Computed values

Ti6AgGe (P-6m2), on the lattice of Ti6AgSn / r²SCAN (remark: doubtful: the average over energy may be far from the value at the Fermi level itself, and can even change the other way) / DOS within ~0.2 eV of E_F 1.114 states/eV per atom
Ta4W (R-3m), -3% uniaxial strain along [11-20] / GGA-PBEsol / DOS within ~0.2 eV of E_F 1.048 states/eV per atom / applied uniaxial stress (σ > 0 for tension) -5.882 GPa
TiNbNi2Zn2 (No. 164), uniaxial [1-100] strain of -1% / GGA-PBEsol / DOS within ~0.2 eV of E_F 0.428 states/eV per atom / total energy per atom referenced to zero strain 1.058 meV atom⁻¹ / applied uniaxial stress (σ > 0 for tension) -2.534 GPa
V3Nb3Pt2 (No. 155) / GGA-PBEsol (remark: doubtful: the average over energy may be far from the value at the Fermi level itself, and can even change the other way) / DOS within ~0.2 eV of E_F 1.421 states/eV per atom